HfMn2Cu2Zn (Imm2) was studied in LAK (remark: doubtful: it includes the strain energy of another functional's geometry), where its energy of formation equals 0.4 eV/atom.
VFe4AlSn2 (R-3m) was studied in RPA@r²SCAN, where its energy of formation equals -0.1 eV/atom.